Simulation summary

[HSE06] Ca2HgO4 (C2/m, #12): computed direct band gap = 3.41 eV, computed band gap with SOC = 3.29 eV